First-principles data

| Crystal | Symmetry | Case | Functional | Remark | Orbital contribution to the transverse MR ratio (3-axis avg., B·λ = 100 T·nm) [%] | Orbital contribution to the transverse MR ratio (3-axis avg., B·λ = 1000 T·nm) [%] | Orbital magnetoresistance with field parallel to current (average of three axes, B times mean free path = 100 T nm) [%] | Orbital magnetoresistance with field parallel to current (average of three axes, B times mean free path = 1000 T nm) [%] |
|---|---|---|---|---|---|---|---|---|
| cubic Tl3Ca | Pm-3m | r2SCAN structure | r2SCAN + Boltzmann transport with a constant mean free path | not checked against measurements | 2.2 | 50 | 1.1 | 18 |
| cubic HfB12 | Fm-3m | r2SCAN structure | r2SCAN + Boltzmann transport with a constant mean free path | not checked against measurements | 0.27 | 12 | 0.13 | 5.3 |
| orthorhombic IrV2B2 | Pnnm | r2SCAN structure, axes c < a < b | PBEsol + Boltzmann transport with a constant mean free path | not checked against measurements | 1.9 | 43 | 0.99 | 18 |
| Nb2C | Pnma | r2SCAN structure, axes b < c < a | HSE06 + Boltzmann transport with a constant mean free path | not checked against measurements | 3.3 | 89 | 1.8 | 30 |
| orthorhombic In4NiCa | Cmcm | r2SCAN structure, axes a < c < b | HSE06 + Boltzmann transport with a constant mean free path | not checked against measurements | 3.1 | 67 | 1.2 | 17 |
| trigonal Al2CaSi2 | P-3m1 | r2SCAN structure | r2SCAN + Boltzmann transport with a constant mean free path | not checked against measurements | 3.7 | 140 | 1.1 | 17 |
| Hf3Cu4Ge2 | P-62m | r2SCAN structure | r2SCAN+SOC + Boltzmann transport with a constant mean free path | not checked against measurements | 2.1 | 61 | 0.75 | 12 |
| rhombohedral Sn4As3 | R-3m | r2SCAN structure | HSE06 + Boltzmann transport with a constant mean free path | not checked against measurements; without dispersion, so weakly bound layers or chains may lie too far apart | 4.6 | 95 | 2.4 | 47 |
| tetragonal Pt8Ti | I4/mmm | r2SCAN structure | HSE06 + Boltzmann transport with a constant mean free path | not checked against measurements | 3.1 | 59 | 1.3 | 16 |
| Pd5TlP | P4/mmm | r2SCAN structure | HSE06 + Boltzmann transport with a constant mean free path | not checked against measurements | 1.0 | 37 | 0.27 | 9.4 |
| NiAs-type ScTe | P63/mmc | r2SCAN structure | r2SCAN+SOC + Boltzmann transport with a constant mean free path | not checked against measurements; without dispersion, so weakly bound layers or chains may lie too far apart | 1.5 | 35 | 0.30 | 7.7 |
| cubic Al12Mo | Im-3 | r2SCAN structure | r2SCAN+SOC + Boltzmann transport with a constant mean free path | not checked against measurements | 4.0 | 100 | 2.2 | 38 |
| TaSn2 | Fddd | r2SCAN structure, axes a < b < c | r2SCAN + Boltzmann transport with a constant mean free path | not checked against measurements | 4.7 | 93 | 2.1 | 29 |
| hexagonal Ta2N | P-31m | r2SCAN structure | HSE06 + Boltzmann transport with a constant mean free path | not checked against measurements | 0.35 | 21 | 0.18 | 10 |
| MnP-type RhSb | - | r2SCAN structure, axes b < a < c | PBEsol + Boltzmann transport with a constant mean free path | not checked against measurements | 1.3 | 39 | 0.61 | 11 |
| orthorhombic RuB2 | Pmmn | r2SCAN structure, axes a < c < b | LAK + Boltzmann transport with a constant mean free path | not checked against measurements | 0.49 | 22 | 0.11 | 3.7 |
| cubic Hg4Ni | Im-3m | r2SCAN structure | r2SCAN+SOC + Boltzmann transport with a constant mean free path | not checked against measurements | 1.7 | 85 | 1.0 | 21 |
| orthorhombic AlScGe | Cmcm | r2SCAN structure, axes a < c < b | r2SCAN+SOC + Boltzmann transport with a constant mean free path | not checked against measurements | 1.4 | 38 | 0.50 | 14 |
| SrAu2Ge2 | I4/mmm | r2SCAN structure | r2SCAN+SOC + Boltzmann transport with a constant mean free path | not checked against measurements | 0.94 | 26 | 0.20 | 7.1 |
| hexagonal SnGa5Ba5 | P-6m2 | r2SCAN structure | HSE06 + Boltzmann transport with a constant mean free path | not checked against measurements | 1.6 | 43 | 0.59 | 9.8 |
| orthorhombic Zr3As2 | Pnma | r2SCAN structure, axes b < c < a | r2SCAN+SOC + Boltzmann transport with a constant mean free path | not checked against measurements | 5.7 | 110 | 2.1 | 25 |
| La4Si4I3 | C2/m | r2SCAN structure, axes b < c < a | HSE06 + Boltzmann transport with a constant mean free path | not checked against measurements; without dispersion, so weakly bound layers or chains may lie too far apart | 5.2 | 120 | 3.4 | 45 |
| Heusler SnPd2Sc | - | r2SCAN structure | LAK + Boltzmann transport with a constant mean free path | not checked against measurements | 0.97 | 30 | 0.66 | 20 |
| Ta2Te3 | C2/m | r2SCAN structure, axes b < c < a | HSE06 + Boltzmann transport with a constant mean free path | not checked against measurements; without dispersion, so weakly bound layers or chains may lie too far apart | 1.5 | 51 | 0.66 | 18 |